r²SCAN run on AlNi in Pm3̄m, No. 221, vacancy-assisted magnesium migration, substituting for Al, as a complex with a vacant Al site finished: QTAIM (Bader) net atomic charge of Mg at the saddle point = 1.59 e, m_Mg at the TS = 0.0 μB, relaxation volume at the saddle point = 3.3 Å^3, minimum Mg-Ni distance at the transition state = 2.52 Å, minimum Mg-Al distance at the transition state = 2.80 Å
r²SCAN+rVV10 run on one Mg atom on free-standing monolayer 1H-MoTe2 with one Te vacancy in the upper face, where it lands from below finished: Q_B(Mg) = 0.97 e, Mg magnetic moment (Hirshfeld) = 0.65 μB, total magnetic moment = 0 μB, nearest-neighbor Mg–Te distance = 2.90 Å
r²SCAN run on ZnGaInO₄ in P2/m, No. 10, pair made of an aluminum-for-zinc substitution and a magnesium-for-zinc substitution (Al_Zn–Mg_Zn), Ga and Zn ordered in rows, charge +1, atom: Mg with 5 O at 1.96 to 2.19 Å, part of the defect finished: net Bader charge on Mg in the ground state = 1.68 e
r²SCAN run on AlRu in Pm3̄m, No. 221, vacancy-assisted magnesium migration, substituting for Ru, as a complex with a vacant Ru site finished: QTAIM (Bader) net atomic charge of Mg at the saddle point = 1.57 e, m_Mg at the TS = 0.0 μB, relaxation volume at the saddle point = 8.1 Å^3, minimum Mg-Al distance at the transition state = 2.71 Å, minimum Mg-Ru distance at the transition state = 2.86 Å
r²SCAN run on β-Si3N4 in P63/m, Mg on Si's site next to P on Si's site, charge -1, atom: Mg with 4 N at 1.93 to 1.98 Å, part of the defect finished: net Bader charge on Mg in the ground state = 1.61 e
r²SCAN run on TiC in Fm3̄m, No. 225, magnesium-for-titanium substitution (Mg_Ti) finished: net Bader charge of magnesium = 1.69 e, local magnetic moment on Mg = 0.0 μB, trace of the relaxation volume tensor = 2.6 Å^3, shortest Mg-C interatomic distance = 2.24 Å
r²SCAN run on isolated Mg atom dissolved in a-SiO₂ (OH:Si = 1:6), charge state 0, averaged over the lowest-energy site in each cell (remark: the glass is a bond-switching model) finished: Q_B(Mg) = 1.74 e, total magnetic moment = 0 μB
r²SCAN (VASP) run on GaAs in F4̄3m, No. 216, Mg on Ga's site at the extrinsic stacking fault on (111), charge state -1 finished: Bader charge of Mg at the site nearest the fault plane = 1.5 e, distance from Mg on the site closest to the fault plane to its nearest As neighbor = 2.539 Å, off-center displacement of Mg at the site closest to the fault plane = 0.03 Å, net atomic charge of Mg from Bader analysis, far from the fault = 1.5 e, d_min(Mg–As) far from the fault = 2.535 Å, distance of the Mg atom from its ideal site in the bulk-like region far from the fault = 0.00 Å
r²SCAN run on AlN, pair made of a magnesium-for-aluminum substitution and an oxygen-for-nitrogen substitution (Mg_Al–O_N), charge 0, atom: Mg with 3 N at 2.00 to 2.03 Å and 1 O at 2.08 Å, part of the defect finished: net Bader charge on Mg in the ground state = 1.62 e
r²SCAN run on GaSb in F4̄3m, No. 216, Mg on Ga's site at the intrinsic stacking fault on (111), charge state -1 finished: Bader charge of Mg at the site nearest the fault plane = 1.54 e, d_NN(Mg), site closest to fault plane = 2.748 Å, net atomic charge of Mg from Bader analysis, far from the fault = 1.54 e, d_NN(Mg) far from the fault = 2.738 Å
r²SCAN run on NiSi in Pnma, No. 62, Mgᵢ migration, b is the shortest and c the longest lattice vector finished: net atomic charge of Mg from Bader analysis, lowest-energy state = 1.60 e, magnetic moment of Mg in the lowest-energy state = 0.0 μB, relaxation volume in the lowest-energy state = 22.4 Å^3, minimum Mg-Ni distance in the ground state = 2.38 Å, minimum Mg-Si distance in the ground state = 2.45 Å